rutile TiO2 (space group P42/mnm) by PBE+U → energy relative to the P3121 structure -41.26 meV/atom
rutile-type BeF2 (space group P42/mnm) by PET-MAD-S 1.6 (machine-learned potential) → energy relative to the P3121 structure 250.5 meV/atom
Se (selenium) (space group Pm3̄m, cubic) by PBE+D3(BJ) (remark: doubtful) → energy relative to the P3121 structure 101.5 meV/atom